HSE06 gives tetragonal Ga2In2Mg(100) surface (P4/mbm, tetragonal) (3.6 Å thin film) (remark: doubtful: it includes the strain energy of another functional's geometry) an E_surf of 0.7 J/m2.
r2SCAN+SOC predicts that tetragonal Ir2Ti2Y(100) surface (I4/mmm, tetragonal) (4.2 Å thin film) has an E_surf of 1.8 J/m2.
WC gives tetragonal WZr2Ge2(100) surface (P4/mbm, tetragonal) (10.2 Å thin film) (remark: doubtful: it includes the strain energy of another functional's geometry) an E_surf of 2.5 J/m2.
r2SCAN predicts that cubic Pd2ScY(110) surface (Fm-3m, cubic) (9.5 Å thin film) has an E_surf of 1.1 J/m2.
HSE06 gives tetragonal GaRu2W(110) surface (P4/mmm, tetragonal) (6.3 Å thin film) (remark: doubtful: it includes the strain energy of another functional's geometry) an E_surf of 2.5 J/m2.
r2SCAN+D3(BJ)-ATM predicts that tetragonal VAg2KO4(100) surface (I-42m, tetragonal) (11.6 Å thin film) has an E_surf of 0.5 J/m2.
PET-OMat-S (machine-learned potential) gives cubic ZnAu(001) surface (P2_13, cubic) (10.0 Å thin film) an E_surf of 0.7 J/m2.
r2SCAN gives B19 PdTi(100) surface (Pmma, orthorhombic) (9.1 Å thin film) an E_surf of 1.9 J/m2.
PET-OMat-S (machine-learned potential) predicts that tetragonal AlCu2LaMg(100) surface (I-4m2, tetragonal) (8.3 Å thin film) has an E_surf of 1.0 J/m2.
r2SCAN+D4 gives the (100) surface of CaMg2Zn9 (C2/m) (8.5 Å film) an E_surf of 1.1 J/m2.
SOGGA predicts that orthorhombic InMgBr3(010) surface (Pnma, orthorhombic) (3.9 Å thin film) (remark: doubtful: it includes the strain energy of another functional's geometry) has an E_surf of 0.1 J/m2.
PET-OMAD-S (machine-learned potential) gives orthorhombic AlInSr3Si2(010) surface (Imm2, orthorhombic) (9.5 Å thin film) an E_surf of 0.7 J/m2.
PET-OMat-S (machine-learned potential) predicts that monoclinic CrLiGe2O6(001) surface (C2/c, monoclinic) (10.2 Å thin film) has an E_surf of 1.1 J/m2.
r2SCAN+D3(BJ)-ATM gives rhombohedral GaHf2N(11-20) surface (R3m, rhombohedral) (6.3 Å thin film) (remark: doubtful: it includes the strain energy of another functional's geometry) an E_surf of 2.1 J/m2.
LAK predicts that the (100) surface of CsAlTe2 (I4/mcm) (13.4 Å film) (remark: doubtful: it includes the strain energy of another functional's geometry) has an E_surf of 0.2 J/m2.
r2SCAN gives the (10-10) surface of ScAl2 (P63/mmc) (4.6 Å film) an E_surf of 1.4 J/m2.
HSE06 predicts that orthorhombic SnPdZr(010) surface (Pnma, orthorhombic) (4.5 Å thin film) (remark: doubtful: it includes the strain energy of another functional's geometry) has an E_surf of 1.3 J/m2.
r2SCAN gives tetragonal AlMo4S8(001) surface (I-4m2, tetragonal) (4.8 Å thin film) an E_surf of 0.5 J/m2.
PBEsol predicts that hexagonal AuZr3Hf3Sb2(10-10) surface (P-62m, hexagonal) (13.3 Å thin film) has an E_surf of 1.9 J/m2.
PBEsol gives the (11-20) surface of Ni2CuAl4 (R-3m) (10.1 Å film) an E_surf of 1.6 J/m2.
optB88-vdW predicts that the (101) surface of TaSn2 (I4/mcm) (8.6 Å film) (remark: doubtful: it includes the strain energy of another functional's geometry) has an E_surf of 1.0 J/m2.
PET-OMat-S (machine-learned potential) predicts that tetragonal Ti5Te4(101) surface (I4/m, tetragonal) (3.4 Å thin film) has an E_surf of 1.0 J/m2.
PBEsol+D3 predicts that the (100) surface of CdZnSSe (Pmn21) (14.2 Å film) (remark: doubtful: it includes the strain energy of another functional's geometry) has an E_surf of 0.6 J/m2.
r2SCAN predicts that rhombohedral HgNa2K2As2(0001) surface (R-3m, rhombohedral) (9.4 Å thin film) has an E_surf of 0.1 J/m2.
HSE06 gives rhombohedral HgCd4STe4(11-20) surface (R3m, rhombohedral) (6.8 Å thin film) an E_surf of 0.2 J/m2.
HSE06 predicts that hexagonal GaIrFe(10-10) surface (P-62m, hexagonal) (10.3 Å thin film) (remark: doubtful: it includes the strain energy of another functional's geometry) has an E_surf of 2.0 J/m2.
r2SCAN+D3(BJ)-ATM gives tetragonal RhTa4(110) surface (I4/m, tetragonal) (10.1 Å thin film) an E_surf of 3.8 J/m2.
HSE06 gives the (100) surface of Cd2ZnS2Te (Imm2) (6.2 Å film) (remark: doubtful: the cells may differ in a second way, such as a distortion that only some of them made, so their differences needn't come from the stated change) an E_surf of 0.3 J/m2.
MEAM (force field) gives orthorhombic Ni4Pt3(010) surface (Immm, orthorhombic) (7.1 Å thin film) an E_surf of 2.0 J/m2.
PET-OMat-S (machine-learned potential) predicts that rhombohedral Co6Nb4Ta3(10-11) surface (R-3m, rhombohedral) (8.4 Å thin film) has an E_surf of 2.6 J/m2.
rVV10 predicts that orthorhombic AlAu(100) surface (Pnma, orthorhombic) (9.3 Å thin film) has an E_surf of 1.2 J/m2.
r2SCAN predicts that tetragonal Zn2La3(101) surface (I4/mmm, tetragonal) (3.7 Å thin film) has an E_surf of 0.9 J/m2.